| Compound | Space group | Case | measured | Functional | Remark | Result |
|---|---|---|---|---|---|---|
| Mo2Te8TiW | Pm, monoclinic | - | - | DFT-LDA | - | density of states within about 0.4 eV of the Fermi level 0.442 states/eV per atom |
| Hf2O10Ti2Zr | R3m, rhombohedral | - | - | PET-OMat-S (machine-learned potential) | without LO-TO splitting | highest zone-center phonon 641 cm⁻¹ |
| hcp Mg | P63/mmc | +3% biaxial strain in the (10-10) plane, other dimensions held | unstrained Mg (hcp, P63/mmc): highest zone-centre phonon = 7.23 THz (290 K, Γ3+ mode, from force-constant fit to measured phonon data) | MEAM (force field) | without LO-TO splitting | highest zone-center phonon 214 cm⁻¹ |
| Ag2Ba2PSb | P-6m2, hexagonal | - | - | DFT (PBEsol) | - | lowest optical phonon at the zone centre (negative if imaginary) 54.97 cm⁻¹ |